Crystal & Space group & Case & expt. & Functional & Result \\
\hline
AuCuK$_{2}$Te$_{2}$ & P$\bar{6}$m2 & - & - & r2SCAN meta-GGA & lattice parameter a 4.604 Å; unit-cell edge length c 9.901 Å; density ρ 5.427 g/cm^3; mean NN distance 2.980 Å \\
CsFH$_{2}$K$_{2}$ & Immm & - & - & r2SCAN meta-GGA & lattice parameter a 4.066 Å; b lattice parameter 5.304 Å; unit-cell edge length c 13.93 Å; density ρ 2.566 g/cm^3; mean NN distance 2.688 Å; average nearest-neighbor distance around K (CN = 5) 2.667 Å \\
GdOSi & C2/m & +1% uniaxial strain along [11-20] & - & DFT (PBEsol) & lattice parameter a 6.617 Å; b lattice parameter 3.798 Å; unit-cell edge length c 8.609 Å; density ρ 6.394 g/cm^3; mean NN distance 2.307 Å; minimum first-shell distance around Si 2.397 Å \\
ordered Ga$_{0.6}$Al$_{0.4}$As$_{0.8}$Sb$_{0.2}$ & Cm & - & - & r2SCAN meta-GGA & lattice parameter a 13.53 Å; b lattice parameter 4.079 Å; unit-cell edge length c 9.995 Å; density ρ 4.739 g/cm^3; mean NN distance 2.473 Å; β (conventional cell) 119.5 deg \\
MnTa$_{2}$ & I4/mmm & - & - & r2SCAN meta-GGA & lattice parameter a 3.091 Å; unit-cell edge length c 9.729 Å; density ρ 14.89 g/cm^3; mean NN distance 2.654 Å \\
GaIn$_{2}$N$_{3}$ & P$\bar{3}$m1 & at 10 GPa & - & r2SCAN meta-GGA & lattice parameter a 3.147 Å; unit-cell edge length c 7.744 Å; density ρ 8.534 g/cm^3; mean NN distance 2.206 Å; minimum first-shell distance around In 2.264 Å; longest center-to-vertex distance in the In coordination polyhedron 2.280 Å \\
Al$_{2}$BGaP$_{4}$ & R3m & -1.2% biaxial strain in the (0001) plane & - & r2SCAN meta-GGA & lattice parameter a 3.672 Å; unit-cell edge length c 36.92 Å; density ρ 2.987 g/cm^3; mean NN distance 2.203 Å; minimum first-shell distance around Al 2.299 Å; longest center-to-vertex distance in the Al coordination polyhedron 2.372 Å \\
ordered FeAl$_{1.5}$Ga$_{0.5}$ & C2 & -0.5% biaxial strain in the (001) plane & - & r2SCAN meta-GGA & lattice parameter a 4.561 Å; b lattice parameter 7.696 Å; unit-cell edge length c 4.822 Å; density ρ 5.828 g/cm^3; mean NN distance 2.485 Å; minimum first-shell distance around Ga 2.496 Å \\
ω-Ti & - & +2.4% uniaxial strain along [1-100] & unstrained Ti (hexagonal, P63/mmc): density = 4.54 g/cm³; unstrained Ti (ω, hexagonal, P6/mmm): a = 4.625, c = 2.813 Å (298 K) & r2SCAN meta-GGA & lattice parameter a 4.641 Å; unit-cell edge length c 2.817 Å; density ρ 4.614 g/cm^3; mean NN distance 2.696 Å; minimum first-shell distance around Ti 2.636 Å; longest center-to-vertex distance in the Ti coordination polyhedron 3.045 Å \\
NbO & Pm-3m & - & a = 4.211 Å (cubic), density = 7.3 g/cm³ (X-ray) & r2SCAN meta-GGA & lattice parameter a 4.217 Å; density ρ 7.233 g/cm^3; mean NN distance 2.109 Å; minimum first-shell distance around O 2.109 Å; longest center-to-vertex distance in the O coordination polyhedron 2.109 Å \\
C$_{3}$N$_{6}$Y$_{2}$ & C2/m & -2.4% biaxial strain in the (001) plane & - & r2SCAN meta-GGA & lattice parameter a 13.95 Å; b lattice parameter 3.688 Å; unit-cell edge length c 5.259 Å; density ρ 3.670 g/cm^3; mean NN distance 1.422 Å; minimum first-shell distance around N 1.204 Å \\
GaI$_{4}$Y & C2/m & - & - & r2SCAN+rVV10 & lattice parameter a 15.62 Å; b lattice parameter 4.401 Å; unit-cell edge length c 7.963 Å; density ρ 4.622 g/cm^3; mean NN distance 3.043 Å; β (conventional cell) 119.0 deg \\
hexagonal CdTe & - & +1.5% biaxial strain in the (11-20) plane & unstrained CdTe (wurtzite, P63mc): a = 4.58, c = 7.5 Å, density = 5.9 g/cm³ (300 K) & r2SCAN meta-GGA & lattice parameter a 4.668 Å; unit-cell edge length c 7.711 Å; density ρ 5.560 g/cm^3; mean NN distance 2.849 Å; minimum first-shell distance around Cd 2.849 Å; longest center-to-vertex distance in the Cd coordination polyhedron 2.866 Å \\
InSb3SeTe5 & Pm & - & - & r2SCAN+D3(BJ) & lattice parameter a 7.320 Å; b lattice parameter 4.231 Å; unit-cell edge length c 10.43 Å; density ρ 6.303 g/cm^3; mean NN distance 2.928 Å; β (conventional cell) 102.6 deg \\
ordered In$_{0.2}$Al$_{0.8}$N & Imm2 & -1% biaxial strain in the (001) plane & - & r2SCAN meta-GGA & lattice parameter a 3.130 Å; b lattice parameter 15.79 Å; unit-cell edge length c 4.529 Å; density ρ 4.345 g/cm^3; mean NN distance 1.903 Å; minimum first-shell distance around Al 1.871 Å \\
Cd$_{2}$MgS$_{3}$ & P$\bar{3}$m1 & - & - & r2SCAN meta-GGA & lattice parameter a 3.800 Å; unit-cell edge length c 9.323 Å; density ρ 4.917 g/cm^3; mean NN distance 2.673 Å; minimum first-shell distance around Mg 2.635 Å; longest center-to-vertex distance in the Mg coordination polyhedron 2.635 Å \\